{"formula": "Bi3SbTe6", "sg": "R-3m, no. 166", "case": "W in an interstitial position (W_i), an ordered alloy", "xc": "r2SCAN+rVV10 with HSE06 band edges", "remark": "a lower state may be missing; this method missed its lab check", "upper limit of the stable charge-state range [e]": 3, "minimum stable charge state [e]": 0.00}
{"formula": "a-Na2Si2O5", "case": "reaction Na-O + NH3 → Na-NH2 + H-O of one molecule with one Na-O bond, mean over 3 typical bonds", "xc": "r2SCAN on r2SCAN+rVV10 geometries", "remark": "the same calculation in r2SCAN+rVV10 missed its lab check on reaction energies; a learned potential made the glass; the search is unsure in glasses with a metal; many such bonds gave no path; at some sites the attacked bond doesn't fully break; at some sites it includes a lasting rearrangement of the glass", "product-state energy with the free molecule plus empty glass as the zero of energy (negative = more stable) [eV]": 1.71}